r2SCAN+rVV10//rev-vdW-DF2 predicts that N2H4* + O* → NH2NH* + OH* on Mo(110) (6.2 O/nm² precoverage) (1.12 nm² cell) (remark: the same calculation in rev-vdW-DF2 missed its lab check on clean surfaces' barriers) has an activation barrier from the separately adsorbed reactants of 0.84 eV, a reverse activation barrier from the separately adsorbed products of 1.43 eV and an energy of the transition state less that on the clean surface, both relative to the gas of 0.48 eV. RPBE//rev-vdW-DF2 gives the CH2CC* + O* → CHCC* + OH* step on the (211) surface of Ir an activation barrier from the separately adsorbed reactants of 2.09 eV.